When AlZnAsSe (space group R3m) is calculated with HSE06+D3, the formation energy is -0.69 eV/atom. When LiCa7Te8F48 (space group I4mm) is calculated with r²SCAN0, the formation energy is -2.84 eV/atom.